First-principles data

RPA@PBEsol predicts that cubic Mo3Al (space group Fm-3m, No. 225) (remark: doubtful: it includes the strain energy of another functional's geometry) has a formation energy of 0.03 eV/atom.